{"formula": "gaseous CuCl(C2Me2)", "case": "name: (2-butyne)chlorocopper", "xc": "CCSD(T)//ωB97X-D3(BJ)", "remark": "not checked against measurements", "vertical ionisation energy (VIE) [eV]": 9.25, "adiabatic ionization energy (AIE) [eV]": 9.18, "adiabatic electron affinity Eea [eV]": 0.50, "vertical electron detachment energy of the anion [eV]": 2.21}
{"formula": "3C-gallium phosphide", "case": "Re replacing Ga", "xc": "DD-RSH-CAM", "remark": "spin-orbit coupling matters here, and is left out; less sure for a partly filled d or f shell", "(+1/0) charge transition level above the VBM [eV]": 0.43, "(+1/0) charge transition level below the CBM [eV]": 1.88, "(0/−1) charge transition level above the VBM [eV]": 1.81, "(0/−1) charge transition level below the CBM [eV]": 0.50}
{"formula": "gaseous PbCl", "case": "name: lead monochloride", "xc": "binary-encounter-Bethe (BEB) theory on Hartree-Fock orbitals with an ωB97M-V threshold", "remark": "this method missed its lab check; too low, as an outer core shell is left out", "σ_max (total electron-impact ionization) [Å²]": 7.98}
{"formula": "gas-phase dissociation Al(OH)(Me-amd)2 → Al(Me-amd)2 + OH", "case": "Me-amd: N,N'-dimethylacetamidinato", "xc": "B2GP-PLYP-D3(BJ)//ωB97X-D3(BJ)", "remark": "not checked against measurements", "BDE at 0 K [eV]": 5.67}
{"formula": "dissociation of adsorbed CH3OH into adsorbed CH3O and H on C2H5-precovered Ru(10-15) (5.9 C2H5 per nm²)", "case": "periodic surface cell of 1.35 square nanometres", "xc": "harmonic transition-state theory on RPBE//rev-vdW-DF2", "remark": "the layer rearranges into a higher form than its reference, and a lower one may exist; the layer rearranges into a lower form than its reference; the layer has a lower arrangement that the search missed; the search may have missed a lower arrangement of the layer", "log10(k_rev/s⁻¹) at 300 °C, per site at unit coverages": 5.9}
{"formula": "2H-MoS2 (P63/mmc) with Ti on 2% of the Mo sites (3.7×10²⁰ cm⁻³)", "case": "bulk layered crystal, periodic array of neutral dopants, at the undoped r2SCAN+rVV10 lattice, no spin-orbit coupling", "xc": "LAK on r2SCAN+rVV10 geometries", "remark": "not checked against measurements; its carriers just fill a band of the ordered array, and might be free in a random alloy", "calculated Δ(EC − EV) on doping for the host-like band edges [eV]": -0.078}
{"formula": "amorphous Al2O3 on the (001) surface of bixbyite In2O3", "case": "Al atom (bonded to 3 O at 1.74 to 1.81 Å and 1 Al at 2.69 Å; 1.5 Å from the defect's centre; 0.9 Å into the amorphous Al2O3 from the interface) at an O vacancy (charge 0; 1.9 Å into the amorphous Al2O3 from the interface) in a stack", "xc": "HSE06 ΔSCF", "remark": "atoms' shifts narrowly missed their lab check; one small model of the interface; the frozen core made Al's shifts 12% off in test molecules", "EB − ⟨EB⟩ for Al 2p (average taken inside the amorphous Al2O3 without the defect) [eV]": -1.95}
{"formula": "one Ar atom on free-standing monolayer 1H-MoS2 with a vacancy of one Mo and three of its S neighbours (cut from the upper face)", "case": "permeation TS", "xc": "r2SCAN+rVV10", "remark": "the defect has reconstructed, with an atom moved to another site", "mean in-plane displacement of the closest Mo atoms away from the guest (opening widening) [Å]": 0.12, "max. atomic displacement (sheet) [Å]": 1.54, "sheet deformation energy [eV]": 2.67, "net spin magnetisation [μB]": 0.00, "largest counter-aligned local moment, magnitude within its PAW sphere [μB]": 0.58, "largest site-projected magnetic moment, absolute value within its PAW sphere [μB]": 0.58}
{"formula": "shorted metal-ferroelectric-metal structure of Pca2_1 ZrO2(001) with Ti-terminated TiN(111) as top and bottom electrodes", "case": "8 cation planes thick, rock-salt TiN strained to fit the film, abrupt single-domain model, polarization counted from cubic fluorite, with 1 O added for each outermost cation at its top interface, polarized toward the top interface, planes counted from the interface that the polarization points away from", "xc": "r2SCAN+rVV10", "remark": "not checked against measurements", "avg. cation Bader charge, cation plane no. 1 [e]": 2.24, "avg. cation Bader charge, cation plane no. 2 [e]": 2.67, "avg. cation Bader charge, cation plane no. 3 [e]": 2.68, "avg. cation Bader charge, cation plane no. 4 [e]": 2.68, "avg. cation Bader charge, cation plane no. 5 [e]": 2.68, "avg. cation Bader charge, cation plane no. 6 [e]": 2.68}
{"formula": "inward Cl diffusion step at the CoSi2(110) surface terminated by Co and Si", "case": "from the most stable adsorbed state of Cl to its most stable absorbed state at depth ≤ 2.15 Å, at 1.2 atoms/nm²", "xc": "rev-vdW-DF2 + harmonic transition-state theory", "remark": "not checked against measurements; a lower route may have been missed; the saddle leads to a state with a displaced host atom", "log10 k (k in s⁻¹) at 200 °C": -54.6, "log10 k (k in s⁻¹) at 300 °C": -43.0, "log10 k (k in s⁻¹) at 400 °C": -34.8}
{"formula": "Si2N2O", "sg": "Cmc21", "case": "Ni migration by the interstitial mechanism, path: the lowest for long-range travel along one line, charge 0", "xc": "HSE06", "remark": "a rival form or path lies close; not checked against measurements", "lowest principal component of the activation elastic dipole tensor, transition state minus the orientation average of the ground state (positive if the crystal expands) [eV]": 1.2, "middle principal value of the elastic dipole difference between the transition state and the orientational average of the ground state, positive for expansion [eV]": 2.4, "largest principal value of the saddle-point elastic dipole tensor relative to the orientationally averaged ground-state dipole tensor (positive for lattice expansion) [eV]": 4.8}
{"formula": "bare Mo(110)", "case": "C atom (in C4H11NSi; bonded to 3 H and C) of reacted SiH3(NEt2) (split into C4H11NSi (on Mo) and 2 × H (on Mo)), coverage 0.89 per nm²", "xc": "RPBE ΔSCF on r2SCAN+rVV10 geometries", "remark": "not checked against measurements; other products may be lower; the hole is probably overscreened in this small cell; a charge-transfer final state, so the main line may lie higher", "core-level C 1s binding-energy shift (relative to C bonded to 3 H and C in gaseous SiH3(NEt2), after adding the adsorbate-free surface's work function) [eV]": -0.38}
{"formula": "clean m-HfO2(001)", "case": "O atom (bonded to C, and to Hf of the surface) of intact adsorbed CO, θ = 0.95 nm⁻²", "xc": "PBEsol ΔSCF on r2SCAN+rVV10 geometries", "remark": "not checked against measurements; the surface is metastable, as it has a lower form; a bond of the surface opens", "O 1s BE shift (reference: O attached to C in CO vapor) [eV]": -4.69}
{"formula": "silica(01-11)", "sg": "P3121", "case": "α-quartz structure, 16.7 Å slab, relaxed in the 1×1 cell, cut between atomic planes 0.94 Å apart, with O outermost on both sides, for the O atom 0.71 Å below the outermost atom", "xc": "r2SCAN", "remark": "the slab may have begun to change phase, so it may depend on the thickness; the clean faces are a reconstruction, which may need heat to form; may depend on the slab's thickness; the indices depend on the axes' setting, which may be turned 180° about c from the usual one", "z − z_bulk (z along the outward surface normal) [Å]": 0.81, "displacement parallel to the surface from the ideal bulk site [Å]": 0.85, "QTAIM atomic charge [e]": -1.62, "closest O-Si contact [Å]": 1.611}
{"formula": "process e⁻ + Mo(C2H4)(CO)3 → Mo(C2H4)(CO)2⁻ + CO (DEA, gas phase)", "xc": "CCSD(T)//ωB97X-D3(BJ)", "remark": "not checked against measurements", "reaction threshold energy from thermochemistry at 0 K [eV]": 0.73}
{"formula": "the reaction TaI* → Ta* + I* on Al-terminated Al3Ta(110) precovered with 17.2 Al per nm²", "case": "1.4 nm² cell", "xc": "optB88-vdW//rev-vdW-DF2", "remark": "the same calculation in rev-vdW-DF2 missed its lab check on clean surfaces' barriers; the barrier may be far too high, as the path may not begin at the reactant's lowest pose; the surface itself rearranges; only an estimate, as no saddle converged; the top lies below the separated reactants or products", "change in transition-state energy from the clean surface, with both energies relative to the gas [eV]": -0.39}